{"formula": "O interstitial near the GeO2–Ge(001) interface", "case": "0.6 Å into the amorphous GeO2 from interface 1, bonded to 2 Ge at charge 0, bonded to 2 Ge at charge -2", "xc": "HISS", "remark": "one site in one model; one charge is only metastable; the defect moves or rebonds away from this site; the same calculation in HSE06 missed its lab check", "transition level above valence band of Ge (0/-2) [eV]": 1.39}
{"formula": "H interstitial near the SiO2–Ge(001) interface", "case": "1.0 Å into the amorphous SiO2 from interface 2, bonded to 1 O at charge +1, bonded to 1 O at charge -1", "xc": "r²SCAN", "remark": "one site in one model; one charge is only metastable; includes a wider rearrangement of the stack; the H stays a proton, with its electrons on the stack's own atoms; the same calculation in HSE06 missed its lab check", "transition level above valence band of Ge (0/-1) [eV]": 0.37}